Simulation summary

MnFeB<sub>2</sub> (#38), (001) biaxial strain, ε = +4.5%
functional: r2SCAN
first-shell Fe bond distance (max.): 2.259 angstrom
strain perpendicular to the (001) plane: -1.792 %